Simulation summary

- orthorhombic ZnC4N6 in Pnma, N 1s XPS peak: HSE06 binding energy from the valence band top 396.31 eV
- hexagonal Nb2Ba4O9 in P6_3/m, O 1s XPS peak: HSE06 binding energy from the valence band top 526.24 eV
- CaFe2O4-type Y2SrO4, Y 3d5/2 XPS peak: HSE06 binding energy from the valence band top 152.90 eV
- Ba4MnRuO8 in Cmmm, Ba 3d core level, reference: barium, in space group 229: r2SCAN binding energy from the valence band top 779.25 eV, binding energy shift -1.25 eV, initial state part of the shift -2.83 eV, screening part of the shift 1.58 eV
- alpha-CaH2, Ca 2p3/2 XPS peak: HSE06 binding energy from the valence band top 343.66 eV
- monoclinic wolframite-type CuWO4 in P2/c, Cu 2p3/2 core level: HSE06 binding energy from the valence band top 928.83 eV
- A-phase VO2 in P4/ncc, V 2p3/2 XPS peak: r2SCAN+U binding energy from the valence band top 516.12 eV
- A-site-ordered spinel Cr4InCuS8, In 3d5/2 XPS peak: HSE06 binding energy from the valence band top 441.64 eV